Ru(tmm)(CO)2 adsorbed on Ru(0001), tmm: trimethylenemethane by rev-vdW-DF2 => longest C–O bond in the adsorbed species 1.19 Å
MoO2(CH3C(O)CHC(CH2)O)(acac) adsorbed on Mo(321), acac: acetylacetonate by rev-vdW-DF2 => longest C–O bond in the adsorbed species 1.40 Å, intra-adsorbate C–H bond length 1.15 Å
Co(acac) adsorbed on Co/Si-terminated CoSi(100), acac: acetylacetonate by rev-vdW-DF2 => longest C–O bond in the adsorbed species 1.40 Å